Simulation summary

* diamond-cubic Ge (Fd-3m), Ga on Ge's site next to N on Ge's site, in its lowest form at each charge: r2SCAN meta-GGA (0/-1) charge transition level above the VBM 0.26 eV, pressure dependence of the (0/-1) level above E_V, d(E_T − E_V)/dP 24 meV/GPa, shift per unit pressure of the (0/-1) trap depth measured from the conduction band edge, E_C − E_T 22 meV/GPa
* 4H-SiC, B_C-Si_C, in its lowest form at each charge: HSE06 hybrid DFT (remark: not checked against measurements) (+1/0) charge transition level above the VBM 1.07 eV, pressure dependence of the (+1/0) level above E_V, d(E_T − E_V)/dP 14 meV/GPa, shift per unit pressure of the (+1/0) trap depth measured from the conduction band edge, E_C − E_T -12 meV/GPa
* zinc-blende CdTe, point defect Au_Cd, net spin 1 μB at charge 0 and 0 μB at charge -1: HSE06 hybrid DFT (0/-1) charge transition level above the VBM 0.34 eV, (0/-1) charge transition level below the CBM 1.18 eV; vs observed: CdTe (F-43m): defect level above the valence band 263 meV (for Au, acceptor, Cd site, photoluminescence), defect level above the valence band 263 meV, or 0.263 eV (for Au, acceptor on Cd site, 1s3/2 ground state)
* stibnite Sb₂S₃, point defect Te_S, on the 4c site with 3 Sb neighbours at a mean 2.63 Å: r²SCAN+rVV10 with HSE06 band edges (remark: a lower state may be missing; a charge may not be stable) (+2/0) charge transition level above the VBM 0.48 eV, (+2/0) charge transition level below the CBM 1.35 eV, (0/-2) charge transition level above the VBM 1.53 eV, (0/-2) charge transition level below the CBM 0.30 eV
* MgZnO2 (Pmc21), Y on Zn's site, an ordered alloy: DD-RSH-CAM + a hydrogenic model with r²SCAN's band mass (remark: the host's gap may be too wide; this method missed its lab check) (+1/0) charge transition level above the VBM 5.65 eV, (+1/0) charge transition level below the CBM 0.08 eV
* c-Si, Al_Si-Au_Si, in its lowest form at each charge: DD-r²SCAN (remark: the spin is unsure) (+1/0) charge transition level above the VBM 0.15 eV, pressure dependence of the (+1/0) level above E_V, d(E_T − E_V)/dP 0 meV/GPa, shift per unit pressure of the (+1/0) trap depth measured from the conduction band edge, E_C − E_T -17 meV/GPa
* 1T-SnS₂ (monolayer, free-standing), defect: Al adatom: dielectric-dependent range-separated hybrid r²SCAN (remark: the adatom has sunk in, nearly as a split interstitial; such values missed their lab check) (+2/+1) charge transition level above the VBM 0.72 eV, (+2/+1) charge transition level below the CBM 2.87 eV, (+2/+1) charge transition level relative to the vacuum level -7.31 eV
* alpha-GaN, B_Ga-Ca_Ga, net spin 2 μB at charge +1 and 1 μB at charge 0: DD-r²SCAN (remark: the same atoms are lower as another defect) (+1/0) charge transition level above the VBM 0.33 eV, (+1/0) charge transition level below the CBM 3.36 eV